Compound, Symmetry, System, Method, Result
CaAuMgZnGa, C2, -, r²SCAN, isotropic aggregate V_S 1.840 km s⁻¹; elastic-constant Debye temperature T_D 224.6 K
Sc4InBiO (scandium indium bismuth oxide), "P2_1/m, monoclinic", "Mo incorporated on the Sc sublattice (site 1 of 3), on 1 of 16 sublattice sites", HSE06, DOS near E_F (about ±0.4 eV) 0.433 states/eV per atom; spin polarization around the Fermi energy 21.92 %; cell spin magnetic moment 2.408 μB; maximum atom-resolved spin moment 2.581 μB
InGaSb2 (indium gallium antimonide), "Pmc2_1, orthorhombic", "(110) facet, slab thickness = 15.4 Å", HSE06, CBM depth below vacuum 3.81 eV
HgPF6Br, "P1, triclinic", -, rVV10, lowest Γ-point phonon frequency excluding acoustic modes (imaginary reported as negative) 32.30 cm⁻¹
Cr8N (chromium nitride), "P4_2/mnm, tetragonal", "(100) facet, slab thickness = 12.4 Å", HSE12, workfunction 4.72 eV
intermetallic ZrNiAuAl, "P-3m1, trigonal", -, N12, DOS near E_F (about ±0.2 eV) 0.545 states/eV per atom
Co2ZnB (cobalt zinc boride), "P2_1/m, monoclinic", -, GGA-PBEsol, DOS near E_F (about ±0.4 eV) 0.784 states/eV per atom
intermetallic Pd7Ag2(11-20), "P-31m, trigonal", slab thickness = 9.6 Å, EAM (force field), surface energy 1.57 J m-2